Simulation summary

crystal  symmetry  functional  computed energy band gap [eV]
Y2Si3N4O3  P-421m  HSE06@PBE  4.16